Calculated properties

* TaW3S7Te [P3m1]: HSE06+D3(BJ) DOS near EF (about ±0.4 eV) 0.167 states/eV per atom
* Fe1 Mg2 O4 [I4_1/amd]: optB86b-vdW DOS near EF (about ±0.4 eV) 0.399 states/eV per atom, spin polarization ratio near the Fermi energy 99.63 %, largest local spin magnetic moment μ_spin 3.169 μ_B